First-principles data

When monoclinic VSbO5 in No. 15 is calculated with DFT-r2SCAN, the a-axis length is 7.099 Å, the unit-cell parameter b is 8.630 Å and the c-axis lattice parameter is 7.206 Å.